DFT results

- Ag4 In4 O32 Se7 Te1(20-1) surface (Cm, #8): r2SCAN surface formation energy 0.34 J m-2
- Ag2GaAlSe4 (I-4): an optimally tuned hybrid (PBE-based) SR exact-exchange weight from optimal tuning 33.6 %, Wannier spread Ω of the orbital used for tuning 2.43 Å²
- Ga1 Hg1 In1 O4 (Imma, #74): r2SCAN formation energy per atom -1.48 eV/atom
- Sr2YSbO6 (P21/c): r2SCAN rigidity modulus 78 GPa, elastic modulus (E) 198 GPa
- Sb1 Si2 Ti5 (I4/mcm, #140): r2SCAN average volume per atom 16.4 A^3/atom
- Au4 Mn1 (I4/m, #87): r2SCAN formation energy per atom -0.20 eV/atom
- two-layer pseudowollastonite (CaSiO3) (C2/c): HSE06 calculated minimum direct energy gap 6.61 eV
- Cu2 Ge1 Mg1 Te4 (I-42m, #121): the study of doping limits (r2SCAN+rVV10, against HSE06's band edges) n-type pinning energy below the CBM 0.48 eV, E_F − E_V at the p-type doping limit -0.07 eV, larger of the n-type and p-type doping limits 0.48 eV